{"compound": "SiO2(101) (α-cristobalite, 4.9 single silanols/nm²)", "system": "reaction O-ZrI3* + NH3 → O-ZrI2(NH2)* + HI (co-reactant's ligand exchange; following O-H* + ZrI4 → O-ZrI3* + HI; the grafted Zr is bonded to one O and one OH of the surface), periodic cell with a 1.63 nm² cross section", "method": "transition-state theory on rev-vdW-DF2//r²SCAN+rVV10", "remark": "r2SCAN+rVV10 missed its lab check on barriers; the products lie above the transition state", "log10 k for the surface reaction of the adsorbed reactant (k in s⁻¹, 400 °C)": 1.9}